Computed values

1. Ta2N (P-31m, No. 162), Au diffusion by exchange with a vacancy, Ta-substitutional, in a pair with V_Ta, rich limits at Δμ_i = 0 or zero vacancy formation energy, whichever is reached first, without other compounds: PBEsol on r2SCAN geometries (remark: the same calculation in r2SCAN missed its lab check; diffusion in real samples may be far faster) E_a for diffusion, equilibrium c_v, Ta-rich 6.19 eV, E_a for diffusion, equilibrium c_v, N-rich 4.60 eV
2. W2C (P-31m, No. 162), Si diffusion by exchange with a vacancy, W-substitutional, in a pair with V_W, rich limits at Δμ_i = 0 or zero vacancy formation energy, whichever is reached first, without other compounds: optB86b-vdW on r2SCAN geometries (remark: the same calculation in r2SCAN missed its lab check; diffusion in real samples may be far faster) E_a for diffusion, equilibrium c_v, W-rich 3.48 eV, E_a for diffusion, equilibrium c_v, C-rich 3.41 eV
3. MoC (P-6m2), Al migration by the vacancy mechanism, on C's site, paired with a vacancy of C, rich limits set by the pure elements or spontaneous vacancies, ignoring other compounds: PBEsol on r2SCAN geometries (remark: the same calculation in r2SCAN missed its lab check; an upper bound; diffusion in real samples may be far faster) E_a for diffusion, equilibrium c_v, Mo-rich 3.57 eV, E_a for diffusion, equilibrium c_v, C-rich 4.02 eV
4. TaSi2 (P6222), W migration by the vacancy mechanism, on Ta's site, paired with a vacancy of Ta, rich limits set by the pure elements or spontaneous vacancies, ignoring other compounds: PBEsol on r2SCAN geometries (remark: the same calculation in r2SCAN missed its lab check; a lower path may be missing; diffusion in real samples may be far faster) E_a for diffusion, equilibrium c_v, Ta-rich 8.89 eV, E_a for diffusion, equilibrium c_v, Si-rich 7.14 eV
5. Ti5Si3 (P63/mcm, No. 193), Na diffusion by exchange with a vacancy, Ti-substitutional, in a pair with V_Ti, rich limits at Δμ_i = 0 or zero vacancy formation energy, whichever is reached first, without other compounds: r²SCAN (remark: this method missed its lab check; diffusion in real samples may be far faster) E_a for diffusion, equilibrium c_v, Ti-rich 5.52 eV, E_a for diffusion, equilibrium c_v, Si-rich 4.22 eV
6. AlTi2N (P63/mmc, No. 194), Si diffusion by exchange with a vacancy, occupying the Al lattice site, associated with a missing Al atom: RPBE on r2SCAN geometries (remark: the same calculation in r2SCAN missed its lab check; diffusion in real samples may be far faster) activation energy for diffusion including the vacancy formation energy relative to bulk aluminum 3.55 eV
7. WSi2 (I4/mmm, No. 139), Ag diffusion by exchange with a vacancy, Si-substitutional, in a pair with V_Si, rich limits at Δμ_i = 0 or zero vacancy formation energy, whichever is reached first, without other compounds: optB86b-vdW on r2SCAN geometries (remark: the same calculation in r2SCAN missed its lab check; may not be converged with the cell's size; diffusion in real samples may be far faster) E_a for diffusion, equilibrium c_v, W-rich 2.32 eV, E_a for diffusion, equilibrium c_v, Si-rich 2.78 eV
8. TaN (P-6m2, No. 187), Ag diffusion by exchange with a vacancy, Ta-substitutional, in a pair with V_Ta, rich limits at Δμ_i = 0 or zero vacancy formation energy, whichever is reached first, without other compounds: PBEsol on r2SCAN geometries (remark: the same calculation in r2SCAN missed its lab check; diffusion in real samples may be far faster) E_a for diffusion, equilibrium c_v, Ta-rich 6.20 eV, E_a for diffusion, equilibrium c_v, N-rich 3.53 eV